First-principles data

Task: estimate the B2GP-PLYP-D3(BJ)//ωB97X-D3(BJ) result for the gas-phase dissociative electron attachment e⁻ + tBuI → CH3CICH3 + CH3⁻ (parent molecule: tert-butyl iodide) (remark: not checked against measurements).
Answer: minimum energy thermochemically required for the reaction at 0 K 3.65 eV

Q: What does DFT-r2SCAN give for the point defect Ga_Si in 4H-silicon carbide (minimum-energy configuration at every charge state) (remark: not checked against measurements)?
A: The lowest principal value of the defect elastic dipole, q = -1, Fermi energy at the valence-band maximum (expansion positive) is 4.8 eV, the intermediate principal component of the defect elastic dipole in charge state -1, Fermi energy at the valence-band maximum, positive for a defect that expands the host is 4.8 eV and the P1 in the -1 charge state for EF = Ev (elastic dipole principal values ordered P1 ≥ P2 ≥ P3, positive for dilatation of the crystal) is 8.9 eV.